Computed values

[r²SCAN+rVV10] Ta(100)/single-layer SnS contact (remark: the sheet didn't stay whole): energy per unit area to separate the interface into unrelaxed slabs = 4.950 J/m², sheet-to-surface distance = 1.877 Å, contact work function = 3.953 eV, vacuum level shift on adding the 2D layer = 0.533 eV